{"compound": "Pt2SSe3", "system": "As substituting for Se (site 2 of 2) in a sheet, 1 in 12", "method": "r2SCAN", "lattice parameter along the a axis [Å]": 6.367, "cell length b [Å]": 7.338, "thickness d from the bottommost to the topmost atom [Å]": 2.762, "⟨dNN⟩ (dopant site, 3-fold coordination) [Å]": 2.445, "relative variation of the area per atom [%]": 0.785}
{"compound": "Ga3Zn4Ba2Ge", "space_group": "C222, #21", "system": "point defect Al_Ga (5-fold site), substitution level 1/9", "method": "r2SCAN+rVV10", "substitution energy E_sub [eV]": 0.42}
{"compound": "Nb4Ta3N7", "space_group": "P3m1, #156", "system": "point defect Bi_Ta (site 3 of 3), 16.7% Bi substitution", "method": "AM05", "cell spin magnetic moment [μB]": 0.003, "maximum atom-resolved spin moment [μB]": 0.000}
{"compound": "V2Ta Laves phase", "space_group": "Fd-3m, #227", "system": "point defect Pt_V, substitution level 1/16", "method": "AM05", "DOS near EF (about ±0.4 eV) [states/eV per atom]": 0.799}
{"compound": "GaAs", "space_group": "P42/mnm, #136", "system": "point defect Bi_As, substitution level 1/16", "method": "r2SCAN+SOC", "remark": "doubtful: it includes the strain energy of another functional's geometry", "substitution energy E_sub [eV]": 1.33}
{"compound": "LuLiSTe", "space_group": "P3m1, #156", "system": "point defect I_Te, substitution level 1/9", "method": "AM05", "remark": "doubtful: the moment doesn't fit the electron count, so bands are partly filled on this k-mesh", "cell spin magnetic moment [μB]": 0.623, "maximum atom-resolved spin moment [μB]": 0.035}
{"compound": "PtSnS3Se", "space_group": "Cm, #8", "system": "isolated sheet, 1 ML", "method": "HSE06+D3(BJ)", "remark": "doubtful: it includes the strain energy of another functional's geometry", "formation energy [eV atom⁻¹]": -0.41}
{"compound": "CuPd2Pt6", "space_group": "P-6m2, #187", "system": "point defect Ga_Pt (next to 3 Cu and 9 Pt), 16.7% Ga substitution", "method": "MS-B86bl", "DOS near EF (about ±0.4 eV) [states/eV per atom]": 1.044}